First-principles data

We ran harmonic transition-state theory on r²SCAN+rVV10//rev-vdW-DF2 on the reaction Ni(CO)2* → Ni(CO)* + CO* on Si-terminated NiSi2(111) (remark: the same calculation in rev-vdW-DF2 missed its lab check on barriers) and found that its log10 of the forward rate constant in s⁻¹ (200 °C) is 5.4, its log10 of the forward rate constant in s⁻¹ (300 °C) is 6.6, its log10 of the forward rate constant in s⁻¹ (400 °C) is 7.4 and its log10 of the backward rate constant in s⁻¹ (300 °C, per site at unit coverages) is 9.6. We ran harmonic transition-state theory on rev-vdW-DF2 on the reaction Mo(N(CH3)2)3(NH)* → Mo(HN(CH3)2)(N(CH3)2)2N* on Mo/N-terminated β-Mo2N(001) (remark: this method missed its lab check on barriers) and found that its log10 of the forward rate constant in s⁻¹ (200 °C) is -1.3, its log10 of the forward rate constant in s⁻¹ (300 °C) is 1.2, its log10 of the forward rate constant in s⁻¹ (400 °C) is 2.9 and its log10 of the backward rate constant in s⁻¹ (300 °C) is 2.9. When the reaction CH3C(O)2CHC(CH)O* + O* → CH3C(O)2CHC(C)O* + OH* on Ru(10-11) is calculated with harmonic transition-state theory on r²SCAN+rVV10//rev-vdW-DF2 (remark: the same calculation in rev-vdW-DF2 missed its lab check on barriers), the log10 of the forward rate constant in s⁻¹ (200 °C, per site at unit coverages) is -3.5, the log10 of the forward rate constant in s⁻¹ (300 °C, per site at unit coverages) is -0.6, the log10 of the forward rate constant in s⁻¹ (400 °C, per site at unit coverages) is 1.5 and the log10 of the backward rate constant in s⁻¹ (300 °C, per site at unit coverages) is -1.4. We ran harmonic transition-state theory on rev-vdW-DF2 on the surface reaction cyclo[CH2CH2CH2CH2CH2](ads) → cyclo[CH2CH2CH2CH2CH](ads) + H(ads) on Mo(110) (remark: this method missed its lab check on barriers) and found that its log10 of the forward rate constant in s⁻¹ (200 °C) is 7.0, its log10 of the forward rate constant in s⁻¹ (300 °C) is 7.9, its log10 of the forward rate constant in s⁻¹ (400 °C) is 8.5, its log10 of the backward rate constant in s⁻¹ (300 °C, per site at unit coverages) is 1.9 and its log10 of the reaction probability per collision from the gas (300 °C) is -3.2.